Simulation summary

| Crystal | Symmetry | System | Theory | Remark | Result |
|---|---|---|---|---|---|
| polar orthorhombic (Pca21) Hf₀.₅Zr₀.₅O₂ with La on 12.5% of the cation sites and F on 6.25% of the anion sites | - | mechanically free, single Hf₁₄Zr₁₄La₄O₆₀F₄ SQS, monodomain, long axis as 1, polarization as 3, sign of P taken from the fluorite reference | GGA-PBEsol | not checked against measurements | elastic tensor component C11 306 GPa; elastic tensor component C22 342 GPa; elastic tensor component C33 352 GPa; elastic tensor component C23 133 GPa; elastic tensor component C13 112 GPa; elastic tensor component C12 127 GPa |
| alpha-quartz SiO2 | P3221 | B on Si's site next to S on O's site, charge +2, spin 1/2, about C1 symmetry, nucleus: S with 1 O at 1.58 Å and 1 Si at 2.36 Å, part of the defect and with the most spin | r²SCAN on HSE06 geometries | - | integrated spin magnetization in the atom's Voronoi volume 0.702 electrons |
| reaction RhCp(CO)2* → Rh(CO)2* + (Cp)* on Rh(111) | - | - | harmonic transition-state theory on r²SCAN+rVV10//rev-vdW-DF2 | the same calculation in rev-vdW-DF2 missed its lab check on barriers; a ligand is bound by another atom than usual; it probably has a faster way to split; DFT didn't follow the whole path; the slab's lower magnetic state isn't used | common logarithm of the rate constant of the back reaction in s⁻¹ per site, at 300 °C and unit coverages 0.9 |
| the gas-phase ligand exchange SiH(N(CH3)2)3 + Zn(C2H5)2 → SiH(CH2CH3)(N(CH3)2)2 + Zn(N(CH3)2)(C2H5) | - | - | ωB97M-V//ωB97X-D3(BJ) | not checked against measurements | activation enthalpy at 298 K relative to the separated reactants on the singlet surface 81.8 kJ/mol |
| a-In-Zn-O (cation ratio In:Zn = 1:2) | - | Zn atom (bonded to 4 O; 2.40 Å from the defect) at interstitial H (charge -1; as a hydroxyl; nearest metals Zn at 2.2 Å, Zn at 2.4 Å, Zn at 2.5 Å, Zn at 2.5 Å and Zn at 2.6 Å) | r²SCAN | not checked against measurements; a learned potential made the glass; it may ionize in a larger cell; metals trap two of the electrons, and in HSE06 such forms are almost never as stable as charge +1; includes a lasting rearrangement of the glass; without the cell's charged background, about 0.2 eV higher per unit of positive charge; with the core hole its sign may differ | Zn 1s binding energy shift in the initial-state approximation, relative to the Zn mean in the pristine film 0.20 eV; initial-state chemical shift of the Zn 1s XPS binding energy from the same atom's defect-free value 0.23 eV |
| monoclinic HfO₂ | P2₁/c | W_Hf-Sn_Hf pair, ground-state configuration in each charge state | HSE | its two charges lie on unlike sites or axes; not checked against measurements | ε(2+/1+) − E_v 2.93 eV; pressure derivative of the (+2/+1) level position above the valence-band maximum -3 meV/GPa; rate of change with pressure of E_C − E_T for the (+2/+1) level 4 meV/GPa |
| HfF₄(100) slab | - | ligand transfer F* + AlCl2(CH3) → Cl* + AlFCl(CH3), which hands Cl to a top Hf atom (originally bonded to 6 F), 1.52 nm² surface cell | r²SCAN+rVV10 | - | new Cl–Hf bond length in the product 2.30 Å |
| diamond(111), with one H on each top C atom, after replacing 18.3 H per nm² by F | - | removal of one surface atom as CF2(g), 0.88 nm² surface cell | rev-vdW-DF2//r²SCAN+rVV10 | not checked against measurements; an upper bound | removal energy of the most easily removed site found, with surface species providing any ligands 7.43 eV |
| Cl-passivated Si(111) (one Cl per top-layer Si) after substitution of F for Cl at 2.6 nm⁻² | - | recoil ejection of F from the surface, F bonded to 1 surface Si atom and 0.45 Å lower than the highest atom, initial velocity along the outward normal, 1.15 nm² supercell, T = 0 K | PBEsol on r²SCAN geometries | the same calculation in r2SCAN missed its lab check on differences between elements' cohesive energies | neutral F removal energy at frozen geometry 6.09 eV |
| 2H-WS2 | P63/mmc | Nb on W's site next to interstitial H, 2H polytype, at the measured lattice, charge 0, C2v symmetry, local vibrational mode: the 3rd highest of 5 | GGA-PBEsol | - | vibrational frequency in the harmonic approximation 646 cm-1 |
| amorphous In-Ga-Zn oxide (In:Ga:Zn = 1:3:2) | - | O atom (bonded to 1 In and 2 Ga; 3.74 Å from the defect) (the lower in shift of 2 such) at interstitial H (charge +1; as a hydroxyl; nearest metals Ga at 2.4 Å, In at 2.5 Å, In at 2.5 Å, Zn at 2.7 Å and Ga at 2.9 Å) | r²SCAN | not checked against measurements; a learned potential made the glass; without the cell's charged background, about 0.2 eV higher per unit of positive charge; with the core hole its sign may differ | O 1s binding energy shift in the initial-state approximation, relative to the O mean in the pristine film 0.04 eV; initial-state chemical shift of the O 1s XPS binding energy from the same atom's defect-free value -0.05 eV |
| nitrogen-vacancy–hydrogen complex near the interface of Al₂O₃-capped GaN(0001) | - | Al₂O₃/GaN interface 1, gallium-polar (0001) orientation of the GaN, 1.5 Å into the GaN | r²SCAN | one site in one model; a metastable level in HSE06; includes a wider rearrangement of the stack; its depth differs with its charge; the same calculation in HSE06 missed its lab check | E_t − E_v (+1/0), GaN 1.10 eV |
| clean C54 TiSi₂(001) surface | - | C atom (bonded to H, 2 C and Ru, and to Ti of the surface) of intact adsorbed RuCp2, at a coverage of 0.64/nm² | PBEsol ΔSCF on r²SCAN+rVV10 geometries | its lab check passed, but had no case like this; the thin slab distorts; the surface is metastable, as it has a lower form; partly dissociated, with a bond stretched by over 18%; a bond of the surface opens | C 1s binding energy (referenced to the Fermi level, calibrated to one measured line) 284.54 eV |
| the reaction CH3CH(CH3)OH* → CH3CH(CH2)OH* + H* on Ru(0001) precovered with 0.6 cymene per nm² | - | 1.59 nm² cell, cymene: p-cymene | harmonic transition-state theory on RPBE//rev-vdW-DF2 | may be too fast, as any rise to the separated fragments isn't counted; the reactant is unbound in this method, so this means little | 200 °C forward rate constant, log10(k/s⁻¹) 3.0; 300 °C forward rate constant, log10(k/s⁻¹) 4.6; 400 °C forward rate constant, log10(k/s⁻¹) 5.7 |
| a-In-Ga-O (cation ratio In:Ga = 1:5) | - | O atom (bonded to 3 Ga at 1.84 to 2.15 Å), no defects, quench #4 | LAK on r²SCAN geometries | such values missed their lab check; a learned potential made the glass | C_Q(¹⁷O) 5.18 MHz |
| β-Ga₂O₃ | - | Co_Ga, gallium site having 6 oxygen neighbours, mean distance 2.00 Å, excess of spin-up over spin-down worth 0 μB at charge 0 and 1 μB at charge -1, charge -1 relaxed to a metastable form | HISS | the spin is unsure; a lower electronic state was found; such values missed their lab check | E_em for electron capture at q = 0 (vertical, if radiative) 0.32 eV; vertical photoionization energy for electron emission from charge state -1 3.36 eV |
| ZnF₂(101) slab | - | reaction Zn(acac)* + F* → Zn vacancy + ZnF(acac)(g) at a top Zn atom (originally bonded to 5 F), 1.32 nm² surface cell | r²SCAN+rVV10 | not checked against measurements | energy cost of releasing the etch product from the surface into the gas phase 3.69 eV |
| an O vacancy with added N near the interface of amorphous La2O3 on amorphous SiO2 | - | 0.5 Å into the amorphous La2O3 from interface 1 | HSE | one site in one model; not checked against measurements | passivation energy with respect to molecular N₂ for E_F at midgap of amorphous La₂O₃ (exothermic < 0) -0.68 eV; reaction energy of passivation by NH₃ with release of 3/2 H₂, Fermi level at midgap of amorphous La₂O₃ (negative = exothermic) 0.44 eV |
| hydroxylated anatase TiO2(001), with 4.7 terminal OH per nm² | - | reaction O-H* + Ti(NEtMe)4 → O-Ti(NEtMe)3* + HNEtMe (first ligand exchange), 1.28 nm² cell | r²SCAN+rVV10 | - | zero-point vibrational energy (ZPVE) correction to the reaction energy between separated reactants and separated products 0.06 eV |
| GaAlSb2 | P-4m2 | interstitial W, an ordered alloy | r²SCAN+rVV10 with HSE06 band edges | a lower state may be missing; spin-orbit coupling matters here, and is left out; less sure for a partly filled d or f shell | ε(1+/0) − E_v 0.52 eV; E_c − ε(1+/0) 0.58 eV |
| Ga vacancy in the interface region of an Al₂O₃ overlayer on Ga-terminated GaAs(001) | - | d = 3.2 Å from interface 1 on the GaAs side, upper GaAs (001) face with cation termination contacting Al₂O₃, 4×As coordination | HISS | one site in one model; includes a wider rearrangement of the stack; not converged with the cell's size; the same calculation in HSE06 missed its lab check | disproportionation energy U_eff for 2 D^q → D^(q+1) + D^(q−1), q = -1 0.12 eV; disproportionation energy U_eff for 2 D^q → D^(q+1) + D^(q−1), q = -2 -0.30 eV |
| one-third dissociated H₂S monolayer on zinc-blende ZnS(110) (one molecule per surface Zn, fragments SH and H) | - | band of the S-H stretch of weakly hydrogen-bonded SH bonded to Zn (one mode per cell), cell area 1.2 nm² | r²SCAN+rVV10 | not checked against measurements | infrared band strength per cell for out-of-plane polarisation 6.3 km/mol |
| interstitial O atom near the interface of a GeO₂ layer on Ge(001) | - | 1.2 Å deep in the Ge from interface 1, bonds to 2 Ge at charge 0 vs. 2 Ge at charge -2 | HISS | one site in one model; one charge is only metastable; the defect moves or rebonds away from this site; not converged with the cell's size; the same calculation in HSE06 missed its lab check | (0/-2) charge transition level above the Ge VBM 1.21 eV |
| WSi₂ | I4/mmm | Sb_W, element-rich limits at μ_i = μ_i(pure element) or where a vacancy formation energy reaches zero, other compounds neglected | RPBE on r²SCAN geometries | not checked against measurements; may not be converged with the cell's size | dissolution energy of Sb from bulk Sb (W-rich) 6.67 eV; dissolution energy of Sb from bulk Sb (Si-rich) 5.76 eV |